Ru4FeAl3 (space group P4/mmm)
functional: PBEsol
formation energy from the elements: -0.46 eV per atom

monoclinic YInTlLaSe$_4$ (space group P2/m)
functional: HSE06
remark: doubtful: it includes the strain energy of another functional's geometry
formation energy from the elements: -1.55 eV per atom

Cs3RuO4 (space group I4/mmm)
functional: SCAN
remark: doubtful: it includes the strain energy of another functional's geometry
formation energy from the elements: -1.40 eV per atom

SrMgHg2In2 (space group P-3m1)
functional: WC
formation energy from the elements: -0.35 eV per atom

orthorhombic Hg$_2$CdS$_2$Se (space group Cmc2$_1$)
functional: SOGGA11
formation energy from the elements: -0.33 eV per atom

TiPt3Au2 (space group Cmmm)
functional: LDA
formation energy from the elements: -0.48 eV per atom

monoclinic Zr$_2$IClBr$_4$ (space group Cm), Cm-ordered, unlike-pair fraction 33%
functional: rev-vdW-DF2
remark: doubtful: it relaxed to a cell whose proportions differ from the given one's by over 8%
formation energy from the elements: -1.64 eV per atom

rhombohedral NiGeO$_3$ (space group R$\bar{3}$), R$\bar{3}$-ordered, unlike-pair fraction 62%
functional: r²SCAN+rVV10
remark: not the ground state; doubtful: it includes the strain energy of another functional's geometry
formation energy from the elements: -1.47 eV per atom